Task: estimate the B3LYP-D4/C-PCM with no outer waters result for aqueous [VO(C6H4O2)(H2O)3] (distorted octahedral, doublet, ligand bound by 2 phenolic O; ligand, in any protonation state: catecholate).
Answer: bond length from V to the phenolic O of the ligand 1.926 Å, bond length R(V–O_oxo) 1.608 Å, r_min(V–O_water) 2.111 Å and longest V–OH2 bond length 2.403 Å